Calculated properties

We ran PBE+D3(BJ) on Al2GaIn9Se9Te3 [P31m] (under biaxial strain of +2% in the (0001) plane, other dimensions fixed) and found that its calculated direct band gap is 0.249 eV. We ran CHGNet 0.3.0 (machine-learned potential) on Ge2Hf3 [P4/mbm] (-2% biaxial strain parallel to (110)) and found that its E_strain is 6.104 meV atom⁻¹ and its average in-plane normal stress (+ tensile, − compressive) is -2.696 GPa. When ScRh6C2S2 [Pm] is calculated with PBEsol, the length of lattice vector a is 6.716 angstrom, the b lattice parameter is 3.245 angstrom, the lattice parameter c is 7.084 angstrom, the crystal density is 8.687 g/cm3, the ⟨d_NN⟩ is 2.095 angstrom and the β (conventional cell) is 111.7 degrees. Experiment gives O5Ta2 (phase not stated) an electronic permittivity of 4.84 (refractive index squared) and a refractive index of 2.28 (at 400 nm). We ran LDA on O5Ta2 [Cmmm] (relaxed from Cmmm) and found that its lowest zone-center optical phonon frequency (negative if imaginary) is 23.80 cm⁻¹, its relative permittivity ε_r (electronic contribution, averaged over directions) is 5.511 and its polarization-averaged long-wavelength refractive index is 2.348. We ran PBEsol on Ni3Au [Imm2] (+1.5% biaxial strain in the (010) plane) and found that its largest Au–ligand distance in the first coordination shell is 2.707 angstrom and its out-of-plane strain normal to (010) is -1.246 %. We ran PET-OMat-S+D3(BJ) (machine-learned potential) on ordered Ga0.75Al0.25N [Cm] (under biaxial strain of +3% in the (001) plane, other dimensions fixed) and found that its E_strain is 25.97 meV atom⁻¹ and its average in-plane normal stress (+ tensile, − compressive) is 11.51 GPa. We ran PBE on Al3Cu2Rh [Fmm2] (remark: doubtful: it includes the strain energy of another functional's geometry) and found that its heat of formation is -0.28 eV atom⁻¹. We ran RPBE on C3GeSi4 [Pm] and found that its near-Fermi-level density of states (DOS, window half-width ≈ 0.2 eV) is 0.124 states/eV per atom. When W3Mo5N8 [P3m1] (at 6 GPa) is calculated with r2SCAN, the length of lattice vector a is 2.834 angstrom, the lattice parameter c is 22.87 angstrom, the crystal density is 11.93 g/cm3, the ⟨d_NN⟩ is 2.145 angstrom, the shortest center-to-vertex distance in the W coordination polyhedron is 2.118 angstrom and the largest W–ligand distance in the first coordination shell is 2.243 angstrom. We ran PET-OMat-S+D3(BJ) (machine-learned potential) on ordered AlP0.5As0.5 [Cm] and found that its atomic volume is 21.5 Å³ per atom. When 1:2 ordered perovskite Ba3CaO9Ta2 is calculated with HSE06@PBE, the calculated direct band gap is 5.267 eV. We ran optB88-vdW on ordered W0.5Mo0.5S2 [P-6m2] (+1% [11-20] uniaxial strain) and found that its orientationally averaged effective hole mass (harmonic average) is 0.719 m₀, its E_strain is 1.156 meV atom⁻¹ and its uniaxial normal stress (compression negative) is 1.996 GPa.